First-principles data

At the r²SCAN+rVV10 level, AlMe2Cl adsorbed on bare β-Si3N4(0001) (coverage 0.67 per nm², intact) (remark: not checked against measurements; the surface is metastable, as it has a lower form; at best metastable, as a reacted form is lower in r2SCAN+rVV10) shows an adsorption energy relative to half a free dimethylaluminum chloride molecule, [AlMe2Cl]2 of -3.46 eV.
At the HSE06-D3//r²SCAN+rVV10 level, AlCl3 adsorbed on amorphous HfO2 with 6.7 OH per nm² (coverage 0.84 per nm², intact) (remark: not checked against measurements; one small patch, and a learned potential made the glass; a bond of the surface opens) shows a binding energy relative to ½ Al2Cl6 (negative = more stable than ½ Al2Cl6) of -2.42 eV.
According to rev-vdW-DF2//r²SCAN+rVV10, the reaction GaCl(g) → GaCl* (adsorption of a growth species) on clean GaN(000-1)-2×2 with Ga adatoms (1.05 nm² cell) (remark: not checked against measurements; a bond of the slab itself opens; includes a rearrangement of the surface) has an adsorption energy E_ads (negative if bound) of -2.09 eV.
At the HSE06-D3//r²SCAN+rVV10 level, AlMe3 adsorbed on chlorinated α-Al2O3(0001), with 5.1 terminal Cl and 5.1 bridging OH per nm² (coverage 0.73 per nm², intact) (remark: not checked against measurements; at best metastable, as a reacted form is lower in r2SCAN+rVV10) shows an E_ad with ½ E(Al2Me6) as the gas-phase reference of -0.08 eV.
At the rev-vdW-DF2 level, Me2AlCl on bare Pd(111) (coverage 0.95 × 10¹⁴ cm⁻², molecular state) (remark: the same calculation in r2SCAN+rVV10 missed its lab check; partly dissociated, with a bond stretched by over 18%) shows an adsorption energy relative to half a free dimethylaluminum chloride molecule, [AlMe2Cl]2 of -1.25 eV.
According to ωB97M-V//r²SCAN+rVV10, Al(CH3)3 on mono-H-terminated Si(100)-2×1 (one H per dimer atom) (coverage 0.85 × 10¹⁴ cm⁻², molecular state) (remark: not checked against measurements) has an E_ad with ½ E(Al2Me6) as the gas-phase reference of -0.10 eV.
According to RPBE-D3//r²SCAN+rVV10, AlMe3 adsorbed on bare Ge(100), with buckled dimers (p(2×2)) (coverage 0.78 × 10¹⁴ cm⁻², molecular state) (remark: the same calculation in r2SCAN+rVV10 missed its lab check; at best metastable, as a reacted form is lower in r2SCAN+rVV10) has an E_ad with ½ E(Al2Me6) as the gas-phase reference of -0.05 eV.
According to HSE06-D3//r²SCAN+rVV10, AlMe3 adsorbed on hydroxylated wurtzite ZnO(0001), with 5.6 bridging OH per nm² (coverage 0.92 × 10¹⁴ cm⁻², molecular state) (remark: not checked against measurements; partly dissociated, with a bond stretched by over 18%; the slab has an unscreened polarization field; at best metastable, as a reacted form is lower in r2SCAN+rVV10; a bond of the surface opens) has an E_ad with ½ E(Al2Me6) as the gas-phase reference of -1.82 eV.
At the r²SCAN+rVV10 level, the reaction GaCH3(g) → GaCH3* (adsorption of a growth species) on clean GaAs(001)-c(4×4)α (1.28 nm² cell) (remark: not checked against measurements; a bond of the slab itself opens) shows an adsorption energy E_ads (negative if bound) of -2.23 eV.
According to RPBE//r²SCAN+rVV10, the reaction GaCH3(g) → GaCH3* (adsorption of a growth species) on adsorbate-free AlN(11-20) (computational cell spanning 1.07 nm^2) (remark: not checked against measurements) has an adsorption energy (negative if bound) of -1.36 eV.
According to RPBE on rescaled rev-vdW-DF2 geometries, atomic F on the stepped Mo(321) surface (1.8 F atoms per nm², energetically preferred site) (remark: the same calculation in rev-vdW-DF2 missed its lab check on pure metals) has an adsorption energy (F taken from gaseous HF minus ½ H2, negative if exothermic) of -1.71 eV.
At the HSE06-D3(BJ) on r²SCAN+rVV10 geometries level, one CO molecule on free-standing pristine graphene (remark: r2SCAN+rVV10 missed its lab check on the few such cases measured) shows a ΔE_ads in the physisorption well (negative when bound) of -0.136 eV.
At the HSE06-D3//r²SCAN+rVV10 level, AlMe3 adsorbed on bare hexagonal La2O3(0001) (coverage 0.83 × 10¹⁴ cm⁻², molecular state) (remark: not checked against measurements) shows an E_ad with ½ E(Al2Me6) as the gas-phase reference of -2.29 eV.
According to HSE06-D3//r²SCAN+rVV10, the AlCl3 adsorption complex on OH-covered amorphous InGaZnO4, with 6.9 OH groups/nm² (coverage 0.86 × 10¹⁴ cm⁻², molecular state) (remark: not checked against measurements; one small patch, and a learned potential made the glass; the surface is metastable, as it has a lower form; a bond of the surface opens) has a binding energy relative to ½ Al2Cl6 (negative = more stable than ½ Al2Cl6) of -2.20 eV.
According to rev-vdW-DF2//r²SCAN+rVV10, AlMe2Cl adsorbed on bare α-quartz SiO2(0001), closed by siloxane bridges (coverage 0.70 × 10¹⁴ cm⁻², molecular state) (remark: not checked against measurements) has an adsorption energy relative to half a free dimethylaluminum chloride molecule, [AlMe2Cl]2 of 0.16 eV.
According to RPBE-D3//r²SCAN+rVV10, AlCl3 adsorbed on hydroxylated MgO(111), with 13.1 bridging OH per nm² (coverage 1.09 per nm², intact) (remark: not checked against measurements) has a binding energy relative to ½ Al2Cl6 (negative = more stable than ½ Al2Cl6) of -2.24 eV.